Calculated properties

| Crystal | Symmetry | System | Theory | Remark | Result | experiment |
|---|---|---|---|---|---|---|
| Se₂TeZn₃(100) surface | No. 119 | 6.1 Å slab | hybrid DFT (HSE06) | - | calculated band gap 2.50 eV | - |
| ferroelectric LiO₃Ta | No. 161 | - | DFT (PBEsol) | - | bulk modulus 132 GPa | bulk modulus = 126.36 GPa (trigonal, 298 K, adiabatic, Hill average of single-crystal elastic constants) |
| Ag₂PdSc₃(110) surface | No. 123 | 9.4 Å slab | DFT (r2SCAN) | - | mean distance to the nearest neighbour 2.789 Å; distance between the film's outermost nuclei 7.295 Å; shortest distance between two atoms 2.666 Å | - |
| ordered SnS₁.₅Se₀.₂₅Te₀.₂₅ | No. 156 | neutral antisite Se on the Sn sublattice (SeSn) (site 4 of 4), periodic cell with 36 atoms | mBEEF | - | density of states within about 0.4 eV of the Fermi level 0.165 states/eV per atom | - |
| CoRh₂Ru(112̄0) surface | No. 166 | 7.9 Å slab | DFT (r2SCAN) | doubtful | calculated band gap 0.00 eV | - |
| V4InAlC2 | P-6m2 | Si substituting for In, 1 in 4 | DFT (r2SCAN) | - | lattice constant a 2.938 Å; lattice constant c 13.15 Å; mean distance from the doped site to its 12 nearest neighbours 2.863 Å; change in volume per atom -2.046 % | - |
| Mg₃ScZn₈ | No. 156 | neutral Zn-site vacancy (VZn) (site 1 of 4), relative to the pure elements, supercell of 36 atoms | DFT (LDA) | doubtful: it includes the strain energy of another functional's geometry | formation energy 0.92 eV | - |
| Ti3WGeSi7 | P2 | neutral Si vacancy (site 5 of 7), 36-atom cell | HISS | - | density of states within about 0.4 eV of the Fermi level 0.267 states/eV per atom | - |
| Al₂As₅BGa₂ | No. 160 | - | DFT (r2SCAN) | - | hole mass (harmonic mean over directions) 0.150 m_e | - |
| ordered Pt₅In₀.₅Ga₂.₅ | No. 10 | - | PET-OMat-S (machine-learned potential) | - | transverse speed of sound in a polycrystal 1.761 km/s; elastic Debye temperature 235.8 K | - |
| HHfN | No. 216 | N-site As (AsN), doped with 7.69% arsenic | rMGGAC | - | calculated widest gap near the Fermi level 1.983 eV; calculated gap between filled and empty levels 1.983 eV | - |
| LaZnAl2Si | I4mm | neutral Si-on-Zn antisite, 25-atom cell | DFT (r2SCAN) | - | density of states within about 0.4 eV of the Fermi level 0.393 states/eV per atom | - |
| ErRu₂Si₂(100) surface | No. 139 | 4.1 Å slab | DFT (PBEsol) | - | work function 4.32 eV | - |
| Mo₄Ta | No. 139 | Mo-site W (WMo) (8-fold site), on 1 of 20 sublattice sites | DFT (LDA) | - | density of states within about 0.4 eV of the Fermi level 0.501 states/eV per atom | - |
| GePb₅SiSn | No. 16 | - | DFT (PBEsol) | - | calculated band gap 0.00 eV | - |
| GeRuZr | No. 62 | - | MS-PBEl | doubtful: it includes the strain energy of another functional's geometry | formation energy -0.83 eV/atom | - |